FeNiSe₂ (Pnnm)
functional: GGA-PBEsol
formation energy: -0.22 eV atom⁻¹